Fe3SnGe (space group R-3m), (10-11) surface, 8.5 Å film; r2SCAN (remark: doubtful); surface energy: 1.21 J/m2
Pb₃Sn₂SSe₄ (space group I4/mmm, tetragonal), (100) surface plane, 4.2 Å slab; MACE-MPA-0 (machine-learned potential); surface energy: 0.14 J/m2